Simulation summary

According to r²SCAN+rVV10, against HSE06's band edges, Tl_Pb in lead cadmium iodide (Pb3CdI8) (P63mc) has an acceptor transition level relative to the valence band maximum of 1.04 eV, a deepest defect level measured from the nearest band edge of 1.04 eV, an acceptor-related photoluminescence band maximum ħω_max of 1.53 eV and a classical capture barrier of 1.11 eV.

At the r²SCAN, against HSE06's band edges level, Pb_Bi in bismuth magnesium sulfide (Bi2MgS4) (Fd-3m) shows an acceptor transition level relative to the valence band maximum of 0.63 eV, a deepest defect level measured from the nearest band edge of 0.63 eV and a classical capture barrier of 1.01 eV.

At the a hydrogen-like model (on r²SCAN+rVV10's band mass) level, Zn_In in As1 In7 P6 (Cmc21) (remark: a hydrogen-like estimate) shows an acceptor transition level relative to the valence band maximum of 0.04 eV and a deepest defect level measured from the nearest band edge of 0.04 eV.

At the a hydrogen-like model (on r²SCAN's band mass) level, Na_Sr in strontium niobium oxide (SrNb2O4) (Pbcm) (remark: a hydrogen-like estimate) shows an acceptor transition level relative to the valence band maximum of 0.07 eV and a deepest defect level measured from the nearest band edge of 0.07 eV.

At the r²SCAN+rVV10, against HSE06's band edges level, Be_Al in cesium aluminum telluride (CsAlTe2) (C2/c) shows an acceptor transition level relative to the valence band maximum of 0.93 eV and a deepest defect level measured from the nearest band edge of 0.93 eV.

At the r²SCAN+rVV10, against HSE06's band edges level, N_O in Ge1 O7 Zr3 (C2/c) shows an acceptor transition level relative to the valence band maximum of 0.86 eV and a deepest-level depth for N of 0.86 eV.

According to r²SCAN, against HSE06's band edges, Li_Mg in La1 Mg1 Se3 Te1 Y1 (Pnma) has an acceptor transition level relative to the valence band maximum of 0.61 eV, a deepest defect level measured from the nearest band edge of 0.61 eV, a defect luminescence band maximum of 1.70 eV and a classical capture barrier of 1.45 eV.

According to r²SCAN, against HSE06's band edges, Sc_Hf in nickel hafnium sulfide (NiHf3S6) (P31m) has an acceptor transition level relative to the valence band maximum of 0.41 eV and a deepest defect level measured from the nearest band edge of 0.41 eV.

According to a hydrogen-like model (on r²SCAN+rVV10's band mass), H_i in Ag2 Se4 Si1 Sr1 (I222) (remark: a hydrogen-like estimate) has an acceptor transition level relative to the valence band maximum of 0.03 eV and a deepest defect level measured from the nearest band edge of 0.03 eV.

According to r²SCAN+rVV10, against HSE06's band edges, Li_Zn in As1 Cd1 I1 Zn1 (Pna21) has an acceptor transition level relative to the valence band maximum of 0.64 eV and a deepest defect level measured from the nearest band edge of 0.64 eV.

According to r²SCAN+rVV10, against HSE06's band edges, N_S in Al12 C5 S8 (I-4) has an acceptor transition level relative to the valence band maximum of 0.65 eV and a deepest defect level measured from the nearest band edge of 0.65 eV.

According to r²SCAN, against HSE06's band edges, P_S in Ag1 Ga1 K3 Mg1 S6 Se3 Y3 (P1) has an acceptor transition level relative to the valence band maximum of 0.82 eV and a deepest defect level measured from the nearest band edge of 0.82 eV.